DFT results

compound; space group; case; functional; remark; surface energy [J/m²]
NbCrCN(11-20) surface; R3m, no. 160; 4.6 Å film; PET-OMat-S (machine-learned potential); -; 2.36
GaBiO3(001) surface; Pnma, no. 62; 10.8 Å film; HSE06; doubtful: the cells may differ in a second way, such as a distortion that only some of them made, so their differences needn't come from the stated change; 0.31
AlGa2N2P(100) surface; Imm2, no. 44; 6.8 Å film; HISS; doubtful: it includes the strain energy of another functional's geometry; 1.07
Ga6Ir4Y(001) surface; I-42m, no. 121; 4.6 Å film; HSE06; doubtful: it includes the strain energy of another functional's geometry; 1.75
Ta2NbAl2; P4/mbm; (101) surface, 12.4 Å film; LDA; doubtful: it includes the strain energy of another functional's geometry; 2.76
GaPdMg(100) surface; I4mm, no. 107; 4.9 Å film; r²SCAN; -; 1.41
WYN3(010) surface; Ama2, no. 40; 7.2 Å film; PBEsol; -; 1.04
B2 RuV(110) surface; -; 4.2 Å film; PBEsol; -; 2.57
WUC2(001) surface; Pnma, no. 62; 5.5 Å film; LDA+SOC; doubtful: it includes the strain energy of another functional's geometry; 3.55
InCdAgSe3(010) surface; Cm, no. 8; 10.7 Å film; vdW-DF3-opt2; doubtful: it includes the strain energy of another functional's geometry; 0.40
SnNi5As2(001) surface; Immm, no. 71; 11.1 Å film; MS-PBEl; doubtful: it includes the strain energy of another functional's geometry; 1.17
AlScO3(010) surface; P21/m, no. 11; 8.1 Å film; r2SCAN+rVV10; -; 1.83
RuPt; P-6m2; (11-20) surface, 8.2 Å film; SevenNet-l3i5 (machine-learned potential); -; 1.69
MoTi(100) surface; Pmmn, no. 59; 4.4 Å film; PBEsol; -; 2.45
Cs2Ga2As2O; C2/m; (110) surface, 7.6 Å film; MACE-MPA-0 (machine-learned potential); -; 0.34
ZnCd2SSe2(11-20) surface; P3m1, no. 156; 10.3 Å film; r²SCAN; -; 0.38
CaZnGa3; I4mm; (100) surface, 4.1 Å film; r²SCAN; -; 0.91
SnRuSc2(110) surface; P4/mmm, no. 123; 9.1 Å film; r²SCAN; -; 1.44
AlPd2ScSr(100) surface; I-4m2, no. 119; 8.5 Å film; LDA; doubtful: it includes the strain energy of another functional's geometry; 1.19
CsSbF4(100) surface; C2, no. 5; 7.5 Å film; PBEsol; -; 0.10
In3AgAu6(100) surface; P21/m, no. 11; 8.2 Å film; HSE06; doubtful: it includes the strain energy of another functional's geometry; 0.58
AlAs(110) surface; -; 12.1 Å film; PBEsol+D3(BJ); doubtful: it includes the strain energy of another functional's geometry; 1.07
Zr3Se; I-4; (100) surface, 11.0 Å film; HSE06; doubtful: it includes the strain energy of another functional's geometry; 1.74
Pt2Co(110) surface; I41/amd, no. 141; 8.0 Å film; PET-OMat-S (machine-learned potential); -; 2.16
BiAuMgTe3(010) surface; P21/m, no. 11; 8.8 Å film; TM; doubtful: it includes the strain energy of another functional's geometry; 0.23
ZnSrAsF(100) surface; P4/nmm, no. 129; 4.1 Å film; vdW-DF-C09; doubtful: it includes the strain energy of another functional's geometry; 0.90
TlRbI2(10-10) surface; R-3m, no. 166; 8.7 Å film; r2SCAN+SOC; doubtful: it includes the strain energy of another functional's geometry; 0.19
Nb5S4; I4/m; (101) surface, 12.5 Å film; r²SCAN; -; 1.47
Fe5Ta4Sc(110) surface; P4/mmm, no. 123; 4.3 Å film; PET-OMat-S (machine-learned potential); -; 2.09
CuAuCs2Se2(010) surface; C2/m, no. 12; 8.1 Å film; r²SCAN; -; 0.32
Mo8W2Nb(100) surface; C2/m, no. 12; 11.2 Å film; vdW-DF2; doubtful: it includes the strain energy of another functional's geometry; 2.95
GaTi4C2As(11-20) surface; P-6m2, no. 187; 4.6 Å film; HSE06; doubtful: it includes the strain energy of another functional's geometry; 2.35